Simulation summary

We ran RPBE on r2SCAN+rVV10 geometries on a wurtzite-type Al₀.₆₇Sc₀.₃₃N(0001) capacitor with Ti-terminated TiN(111) electrodes at zero bias (8 cation planes thick, ordered alloy with zigzag chains of the rarer cation, rock-salt TiN strained to fit the film, single domain, with 1/3 N added for each outermost cation at its top interface, at the bottom electrode) (remark: the same calculation in r2SCAN+rVV10 missed its lab check; the electrode is strained by up to 5.6%; an interface reacted; carriers spilled into the film in r2SCAN+rVV10, so barriers and fields reflect a pinned band edge, not the interface; includes any change in the interface's bonding) and found that its change in the electron barrier on polarization switching (pointing away from the electrode minus toward it) is -1.10 eV.
When randomly located titanium vacancy defects (V_Ti) in TiSi₂ (Fddd) (2.9 per 100 lattice sites, or 9% of the Ti sites, atoms at rest, averaged over directions) is calculated with LDA + Kubo-Greenwood on PBEsol geometries (remark: not checked against measurements), the residual resistivity is 78.0 μΩ cm and the residual resistivity per defect concentration is 27 μΩ cm per % of sites.
We ran transition-state theory on ωB97M-V//r2SCAN+rVV10 on tris(dimethylamino)silane adsorbed on a full inhibitor layer of (dimethylamino)trimethylsilane (bound by SiMe3(NMe2) + H* → SiC3H9* + C2H7N; 2.8 per nm²), less one molecule per cell, on OH-terminated amorphous SiO₂ (4.1 OH nm⁻²) (1.45 nm² cell) (remark: not checked against measurements; one patch of a glass that a learned potential made; the slab has a lower form; with estimated vibrations) and found that its Arrhenius activation energy of molecular desorption (250 °C) is 0.69 eV, its log10 of the rate constant of molecular desorption in s⁻¹ (150 °C) is 10.1, its log10 of the rate constant of molecular desorption in s⁻¹ (250 °C) is 11.7 and its log10 of the rate constant of molecular desorption in s⁻¹ (350 °C) is 12.7.
When gaseous CuC10H21N2 in the saturated vapor over solid Cu2(C10H21N2)2 (C10H21N2 has SMILES CCC(C)N=C(C)[N-]C(C)CC) (molecular crystal, space group C2/c, 2 formula units per primitive cell, an ordered model of a disordered crystal) is calculated with PBE0-D4//rev-vdW-DF2 (remark: the same calculation in rev-vdW-DF2 missed its lab check on differences between like compounds; melting and decomposition are ignored; this method overstates metal-organics' vapor pressures, on average over tenfold; the crystal's structure is less sure, from a coarse mesh; a very soft mode may overstate the entropy and pressure), the mole fraction (at the temperature where the vapor pressure is 1 Torr) is 7.5e-22.
When gaseous SiPh(OMe)3 (name: trimethoxy(phenyl)silane) is calculated with ωB97M-V//ωB97X-D3(BJ), the C 2p share of the orbital emptied by vertical ionization is 96 % and the root-mean-square radius of the orbital emptied by vertical ionization is 1.9 Å.
We ran transition-state theory on HSE06-D3(BJ)//r2SCAN+rVV10 on the reaction O-H* + Hf(MeCp)2Me2 → O-Hf(MeCp)Me2* + MeCpH (Hf(MeCp)2Me2 = dimethylbis(methylcyclopentadienyl)hafnium) on OH-terminated amorphous Al₂O₃ (7.2 OH nm⁻²) (2.22 nm² cell, gas at 10 Pa) (remark: r2SCAN+rVV10 missed its lab check on sticking probabilities; includes a surface proton's move; one patch of a glass that a learned potential made; the slab has a lower form; with estimated vibrations) and found that its log10 of the rate constant of the reaction from the adsorbed state in s⁻¹ (250 °C) is 2.4.
When an O atom (bonded to O and 3 Mg of the surface) of reacted atomic O (turned into HO2 (with OH from the slab, on Mg)) on hydroxylated (111)-oriented MgO slab with 13.1 bridged OH groups per nm² (coverage 1.09 per nm²) is calculated with r2SCAN+rVV10 (remark: other products may be lower), the bond length O-O (to the surface) is 1.45 Å, the bond length O-Mg (to the surface) is 2.02 Å and the height above the adsorbate-free surface's top heavy atom is -0.1 Å.
When an In atom (neighbours O at 2.06, 2.10, 2.14, 2.24, 2.51 and 2.54 Å; nearest metal Zn at 3.13 Å; 4.77 Å from the defect) at an O vacancy (charge +1; the missing O was bonded to 2 Ga and 1 Zn; nearest metals Zn at 1.8 Å, Ga at 1.8 Å, Ga at 2.8 Å, Ga at 3.7 Å and In at 3.9 Å) in low-density amorphous InGaZnO₄ (5.24 g/cm³) is calculated with LAK on r2SCAN geometries (remark: not checked against measurements; a learned potential made the glass; the isotropic part lacks core polarization; this form is never the stable one in HSE06), the isotropic ¹¹⁵In hyperfine coupling is 70.9 MHz, the principal ¹¹⁵In hyperfine value (smallest in size) is 68.5 MHz, the principal ¹¹⁵In hyperfine value (middle in size) is 68.7 MHz and the principal ¹¹⁵In hyperfine value (largest in size) is 75.5 MHz.
We ran RPBE ΔSCF on r2SCAN+rVV10 geometries on a surface Mo atom (bonded to 10 Mo, and to N of the adsorbate; 0.2 Å above the adsorbate-free surface's top heavy atom; one of 2 alike) beside intact adsorbed Ti(NMe2)4 on clean Mo(110) surface (coverage 0.89 per nm²) (remark: its lab check passed, but had no case like this) and found that its core-level Mo 3d5/2 binding energy (from the Fermi level, calibrated to one measured line) is 227.83 eV and its core-level Mo 3d5/2 binding-energy shift (relative to the substrate's own line) is -0.07 eV.
When the H-H pair (Hᵢ–Hᵢ) in m-HfO₂ (charge +1, spin 1/2, about C1 symmetry, nucleus: H with 1 O at 0.98 Å and 1 Hf at 2.37 Å, part of the defect, 2.37 Å from the atom with the most spin) is calculated with HSE06 hybrid DFT (remark: this charge is never the stable one), the principal ¹H hyperfine value (smallest in size) is 4.32 MHz, the principal ¹H hyperfine value (middle in size) is 5.38 MHz and the principal ¹H hyperfine value (largest in size) is 11.1 MHz.
We ran HISS + transition-state theory with a kT/h prefactor on a Si dangling bond (backed by one Ge, one O and one Si) near the interface of HfO2/SiO2 on Si0.75Ge0.25(001) strained to Si (0.6 Å into the Si0.75Ge0.25 from interface 1, the upper (001) face of Si0.75Ge0.25 against SiO2, total charge 0, reaction: among the atoms of Si-Cl + H2O, a step that breaks Si-Cl and O-H and forms Si-O, Hf-Cl and O-H) (remark: one path at one site in one model; a more direct path may be much lower; not checked against measurements) and found that its log10 of the zero-point-corrected forward rate per second (at 125 °C) is -10.7, its log10 of the zero-point-corrected forward rate per second (at 400 °C) is -0.8, its log10 of the zero-point-corrected reverse rate per second (at 125 °C) is -38.6 and its log10 of the zero-point-corrected reverse rate per second (at 400 °C) is -17.3.
When the gas-phase reaction HfH4 + H2S → HfH3(SH) + H2 is calculated with r2SCAN-D4//PBE0-D3(BJ) (remark: not checked against measurements), the reaction enthalpy at 298 K is -152.2 kJ/mol.